gas-phase negative ion formation via e⁻ + C5F12 → CF3CF2CF2CF2CF2⁻ + F, parent molecule: perfluoropentane by PBE0-D3(BJ)//ωB97X-D3(BJ) (remark: not checked against measurements) → reaction threshold energy from thermochemistry at 0 K 3.24 eV
clean NiAl(110) surface, surface Ni atom (bonded to 6 Al and 4 Ni, and to C of the adsorbate; 0.1 Å below the adsorbate-free surface's top heavy atom; one of 2 alike) beside intact adsorbed CH3, at a coverage of 1.08/nm² by r2SCAN on r2SCAN+rVV10 geometries → ground-state partial charge on Ni from Bader analysis -1.29 e, Bader charge on Ni in the core-hole state, including the charge of the hole -0.53 e
*CH3O → *CH3 + *O over Mo(321) by rev-vdW-DF2 (remark: this method missed its lab check) → transition-state energy relative to the adsorbed reactant 1.31 eV
polar orthorhombic (Pca21) HfO2 with La on 6.25% of the cation sites and compensating vacancies on 1.56% of the O sites, with the dopants filling adjacent cation planes in turn, normal to the polar phase's c axis, stress-free, Hf30La2O63 cell by r2SCAN+rVV10 → mean atomic charge of La from Bader analysis 2.10 e, mean atomic charge of Hf from Bader analysis 2.73 e, mean atomic charge of O from Bader analysis -1.36 e
polar orthorhombic (Pca21) ZrO2 with La on 12.5% of the cation sites and compensating vacancies on 3.12% of the O sites, zero external stress, one Zr28La4O62 SQS supercell, one domain, index 1 for the long axis and 3 for the polar axis, pointing along P relative to fluorite by HSE06 (remark: not checked against measurements; the polar phase is strongly distorted) → d31 -1.9 pm/V, d32 -1.4 pm/V, d15 0.1 pm/V, d24 9.5 pm/V
amorphous 3:1:2 indium-gallium-zinc oxide, In atom (bonded to 6 O; to 5 O without the defect; 3.86 Å from the defect) at interstitial H (charge +1; as a hydroxyl; nearest metals Zn at 2.3 Å, Zn at 2.3 Å, Zn at 2.5 Å, In at 2.6 Å and In at 2.7 Å) by r2SCAN (remark: such values missed their lab check, which had only other elements; a learned potential made the glass; the sign means little, as η is near 1) → QCC C_Q for In-115 124 MHz, EFG asymmetry parameter η 0.96
monoclinic (P21/c) Hf0.5Zr0.5O2 with Gd on 6.25% of the cation sites, Ga on 6.25% of the cation sites and compensating vacancies on 3.12% of the O sites, stress-free, one quasi-random Hf14Zr14Gd2Ga2O62 cell by LDA (remark: not checked against measurements) → mean high-frequency relative permittivity 5.00
dissociation of adsorbed PH2 into adsorbed PH and H on the Ni/Si-terminated NiSi(111) surface by harmonic transition-state theory on optB88-vdW//rev-vdW-DF2 (remark: the same calculation in rev-vdW-DF2 missed its lab check on barriers; the surface itself rearranges) → log10(k_f/s⁻¹) at 200 °C 9.5, log10(k_f/s⁻¹) at 300 °C 10.1, log10(k_f/s⁻¹) at 400 °C 10.4, base-10 logarithm of the per-site reverse rate constant in s⁻¹ at 300 °C and unit coverages 6.0
OH-terminated α-cristobalite SiO2(101) bearing 4.9 single Si–OH groups per square nanometer, C atom (in C8H13HfO; bonded to 3 H and Hf) of the adsorbed product of the step O-H* + Hf(MeCp)2Me(OMe) → O-Hf(MeCp)Me(OMe)* + MeCpH, at a coverage of 0.61/nm² by HSE06 ΔSCF on r2SCAN+rVV10 geometries (remark: not checked against measurements; the product may have lower forms) → core-level C 1s binding-energy shift (relative to C bonded to 3 H and Hf in gaseous Hf(MeCp)2Me(OMe)) 0.46 eV
W6 cluster on Ta(110), energetically preferred 3D or upright adsorption geometry by r2SCAN+rVV10 → closest W···W contact within the cluster 2.40 angstrom, shortest adsorbate–Ta(surface) distance 2.47 angstrom, sum of the Bader charges of the cluster atoms -2.08 e, net spin magnetization of the cluster by Hirshfeld partitioning 0.0 μ_B, binding energy of the cluster to the surface, relative to the free cluster in the same frozen geometry (positive if bound) 23.63 eV
antipolar o-HfO2 (Pbca) with Si substituted at 6.25% of the cation sites, epitaxially strained to the (001) plane of the polar phase at +1% biaxial strain, in its own lowest-energy orientation, single Hf30Si2O64 SQS by r2SCAN+rVV10 → mean atomic charge of Si from Bader analysis 3.26 e, mean atomic charge of Hf from Bader analysis 2.73 e, mean atomic charge of O from Bader analysis -1.38 e
3C-CSi, P-B pair (P_Si–B_Si), lowest-energy configuration for each charge state by HSE06 (remark: not checked against measurements) → hydrostatic strain-induced shift in formation energy for charge state q = 0 at ΔV/V = -1.5% -202 meV, hydrostatic strain-induced shift in formation energy for charge state q = 0 at ΔV/V = +1.5% 194 meV, strain-induced change in formation energy of the defect in charge state 0, most favourable orientation, (001) biaxial strain of -2% -367 meV, strain-induced change in formation energy of the defect in charge state 0, most favourable orientation, (001) biaxial strain of +2% 339 meV, change in defect formation energy at -1% strain under uniaxial stress along [110] for charge state 0, most favorable orientation -97 meV, change in defect formation energy at +1% strain under uniaxial stress along [110] for charge state 0, most favorable orientation 88 meV
zinc-blende GeSi, Cr incorporated on the Ge sublattice (Cr_Ge), chemical potentials referenced to the elemental phases by r2SCAN with HSE06 band edges (remark: not checked against measurements) → E_form (E_F at midgap) 2.27 eV, lowest-formation-energy charge state at midgap 0.00 e
the gas-phase reaction GeH4 + HF → GeH3F + H2 by ωB97M-V//PBE0-D3(BJ) → enthalpy of reaction at 298 K -37.5 kJ mol⁻¹, Gibbs energy change on reaction at 298 K and 1 bar -35 kJ mol⁻¹, Gibbs energy change on reaction at 500 K and 1 bar -34 kJ mol⁻¹, Gibbs energy change on reaction at 700 K and 1 bar -33 kJ mol⁻¹
reaction Si(CH3)3(N(C(CH3)(NCH(CH3)2))(CH(CH3)2))* → iPr-amd* + Si(CH3)3* on Cu(111), iPr-amd: N,N'-diisopropylacetamidinate by harmonic transition-state theory on r2SCAN+rVV10//rev-vdW-DF2 (remark: the same calculation in rev-vdW-DF2 missed its lab check on barriers; the surface itself rearranges) → log10(k_f/s⁻¹) at 200 °C -5.3, log10(k_f/s⁻¹) at 300 °C -2.5, log10(k_f/s⁻¹) at 400 °C -0.5, base-10 logarithm of the per-site reverse rate constant in s⁻¹ at 300 °C and unit coverages -7.5, log10 of the probability of reaction per surface impingement from the gas at 300 °C -11.0
MnP-type PtSi by HSE06 (remark: not checked against measurements; the lattice has imaginary phonons at 295 K in one or more functionals) → Fermi surface area (both spin channels included) 18.1 Å⁻², Fermi velocity averaged over the Fermi surface 9.42 ×10⁵ m/s, density of states at the Fermi level 0.190 states/(eV atom)
wurtzite-structure Al0.75Sc0.25N with 16.7% of its cation sites occupied by La, film orientation (0001), -2% biaxial strain, single quasi-random Al28Sc12La8N48 supercell, mono-domain by r2SCAN (remark: the same calculation in r2SCAN+rVV10 missed its lab check) → clamped-film piezoelectric coefficient d33,f along the film normal 5.71 pm/V
gas-phase dissociative ionization e⁻ + SnH3Ph → SnH2Ph + H⁺ + 2 e⁻ by B2GP-PLYP-D3(BJ)//ωB97X-D3(BJ) (remark: not checked against measurements) → reaction threshold energy from thermochemistry at 0 K 16.68 eV
O_i in a-In-Zn-O (In:Zn = 1:3), at a site where it rests at charge 0 as a peroxide ion, with O bonded to Zn at 1.94 Å, Zn at 2.09 Å, In at 2.42 Å, and O bonded to Zn at 2.01 Å, In at 2.16 Å, Zn at 2.50 Å, Fermi level at the conduction band minimum, against ½O2 by HSE06 (remark: a learned potential made the glass; not checked against measurements, and a related check on crystals missed; one site in one model) → defect formation energy E^f[X^q] for q = 0 0.90 eV, defect formation energy E^f[X^q] for q = -2 0.19 eV
gaseous GeH2(NH2)2, name: diaminogermane by ωB97M-V//ωB97X-D3(BJ) (remark: not checked against measurements) → vertical ionisation energy (VIE) 9.68 eV, adiabatic ionization energy (AIE) 8.70 eV
aqueous cleavage of the Si-O bond of Si(CH3)3-OSi(OH)3 (a cluster model of a silylated oxide or low-k film) by water (helped by H3PO4), 1 M etchant, +3 explicit H2O, direct reaction, no adduct formed by B3LYP-D4/C-PCM (remark: this method missed its lab check) → free-energy increase ΔG at 25 °C between the two states identified by ωB97M-V as setting the barrier 100.7 kJ mol⁻¹
wurtzite GaN, Rh interstitial (Rh_i), spin-polarized, total moment 1 μB at charge state +2 and 2 μB at charge state +1 by DD-r2SCAN (remark: such barriers missed their lab check, and real ones can be far lower) → E_b,n (classical, CC diagram, q = +2 before capture) 0.53 eV, Marcus barrier for electron capture in charge state +2 0.49 eV, Marcus barrier for valence-band hole capture by the +1 charge state 0.15 eV
S_Al substitutional defect at the coincidence-site interface of RuAl(110) and Ta-terminated WC-structured TaN(0001), interfacial solute density of one atom per 1.51 nm², 6:10 surface cells in coincidence at 24.7°, TaN side strained by 1.6% and -0.5% by PBEsol (remark: the same calculation in r2SCAN missed its lab check; an idealized interface, with no sites tried inside the TaN; the conductor would break within itself first) → Rice-Wang change in work of separation per solute atom, solute on the RuAl fracture surface (negative if embrittling) -0.27 eV
amorphous 1:2:1 indium-gallium-zinc oxide, O atom (bonded to 2 Ga and 1 Zn; 2.76 Å from the defect) at an O vacancy holding one H (charge -1; as H on metal; the missing O was bonded to 3 Ga; nearest metals Ga at 1.4 Å, Zn at 2.0 Å, Ga at 2.3 Å, Zn at 3.0 Å and Ga at 3.2 Å) by r2SCAN (remark: such values missed their lab check; a learned potential made the glass; metals trap two of the electrons, and in HSE06 such forms are almost never as stable as charge +1) → NQCC C_Q for ¹⁷O 5.18 MHz, EFG asymmetry parameter η 0.73
clean Ru(0001) surface, reaction [CH3S]* + Ru(tmm)(CO)3 → [CH3S]Ru(tmm)(CO)2* + CO (Ru(tmm)(CO)3 = tricarbonyl(trimethylenemethane)ruthenium) at a full inhibitor layer of methanethiol (bound by MeSH → CH3S* + ½ H2; 6.3 per nm²), lateral cell area 1.57 nm², under 10 Pa of gas by transition-state theory on r2SCAN+rVV10 (remark: not checked against measurements; an unconfirmed saddle; the separated products may be too high; with estimated vibrations) → log10 of the net rate per site in s⁻¹ at 150 °C, ignoring competing reactions -17.7, log10 of the net rate per site in s⁻¹ at 250 °C, ignoring competing reactions -14.6, log10 of the net rate per site in s⁻¹ at 350 °C, ignoring competing reactions -12.4
bilayer of a-Al2O3 on top of a-SiO2, O vacancy (charge -2; 4.4 Å into the amorphous Al2O3 from the interface; nearest its centre are Al at 1.5 Å, Al at 1.6 Å and Al at 1.7 Å) in a stack by PBEsol on HSE06 geometries (remark: atoms' shifts narrowly missed their lab check; one small model of the interface; includes a wider rearrangement of the stack) → defect-induced O 1s core-level binding-energy shift without final-state effects, for an individual atom 3.4 Å from the defect centre -1.27 eV, defect-induced Al 2p core-level binding-energy shift without final-state effects, for an individual atom 3.5 Å from the defect centre -0.56 eV, defect-induced ΔE_B(O 1s) (initial state, one atom 3.5 Å from the defect center, lower of 2 distinct values there) -1.02 eV, defect-induced ΔE_B(O 1s) (initial state, one atom 3.5 Å from the defect center, higher of 2 distinct values there) -0.69 eV
gaseous TaCl4, name: tantalum tetrachloride by binary-encounter-Bethe (BEB) theory on Hartree-Fock orbitals with an ωB97M-V threshold (remark: not checked against measurements; Hartree-Fock's electronic state may differ from DFT's) → electron-impact ionisation rate coefficient for Maxwellian electrons at kT = 2 eV 3.5e-16 m³/s, electron-impact ionisation rate coefficient for Maxwellian electrons at kT = 3 eV 2.7e-15 m³/s, electron-impact ionisation rate coefficient for Maxwellian electrons at kT = 5 eV 1.9e-14 m³/s, electron-impact ionisation rate coefficient for Maxwellian electrons at kT = 10 eV 1.1e-13 m³/s
insertion reaction RhCl3 + SiH2 → Rh(SiH2Cl)Cl2 in the gas phase by CCSD(T)//ωB97X-D3(BJ) (remark: the same calculation in ωB97M-V missed its lab check on activation energies; a ground state's spin is unsure; its basis overbinds saddles with such heavy atoms, so the barrier is probably too low) → relative enthalpy ΔH of the singlet TS in step 2 of 2 at 298 K (separated reactants as zero) -401.6 kJ mol⁻¹
amorphous TiO2 film surface with an areal OH density of 4.1/nm², tricarbonyl(trimethylenemethane)ruthenium adsorbed on a full inhibitor layer of 3-hexyne (bound by hexyne + H* → C6H11*; 2.7 per nm²), less one molecule per cell,, lateral cell area 1.46 nm², under 10 Pa of gas by transition-state theory on HSE06-D3(BJ)//r2SCAN+rVV10 (remark: not checked against measurements; one patch of a glass that a learned potential made; with estimated vibrations) → log10 of the equilibrium fractional coverage of the molecular (non-dissociated) precursor state at 250 °C, ignoring its reactions -7.3
HfO4Zr (space group Pc, #7), vacancy-F pair (Va_Hf–F_O), ordered alloy, lowest-energy configuration for each charge state by DD-r2SCAN (remark: not checked against measurements) → lowest principal value of the elastic dipole tensor for q = -3, E_F = E_VBM (positive = expansive) 3.3 eV, intermediate principal value of the elastic dipole tensor (positive = expansive) for charge state -3, Fermi level at the VBM 13.0 eV, maximum principal elastic dipole, charge -3, E_F − E_VBM = 0 (positive for expansion) 14.9 eV
hydroxylated monoclinic ZrO2(-111), with 4.5 bridging OH per nm², after replacing 3.0 OH per nm² by Cl, 1.33 nm² cell by r2SCAN+rVV10 (remark: from a provisional projection) → avg. ICOHP (Zr–O back bonds, intact), before modification, surface Zr binding 1 added Cl -3.94 eV, mean ICOHP per intact Zr–O back bond in the modified surface, surface Zr carrying 1 added Cl -4.08 eV
Al(C2H5)F2 adsorbate on the Al/Co-terminated CoAl(110) facet by optB88-vdW//rev-vdW-DF2 (remark: the same calculation in rev-vdW-DF2 missed its lab check) → adsorption energy ΔE_ads (exothermic negative) -1.85 eV, ΔE_form (ref. Al(s), CH4(g), HF(g), H2(g)) -3.40 eV